DFT results

compound, space group, method, theoretical least direct gap [eV]
MgZn2P2, P-4m2, DFT-HSE06, 1.64